{"compound": "hexagonal BaPdO3", "space_group": "#186", "method": "PBEsol", "bulk modulus [GPa]": 69}
{"compound": "Ba3Sb2O8", "space_group": "R-3m", "system": "on the lattice of Ba3As2O8", "method": "HSE06+BSE", "binding energy of the lowest direct exciton [eV]": 0.703, "refractive index at 589 nm with excitons": 1.975}
{"compound": "hexagonal SrZnGa", "space_group": "#194", "method": "HSE06", "remark": "doubtful: it relaxed to a cell whose proportions differ from the given one's by over 8%", "formation energy [eV/atom]": -0.35}
{"compound": "Zn2SiGePAs3", "space_group": "P1", "method": "HSE06", "calculated band gap [eV]": 1.58}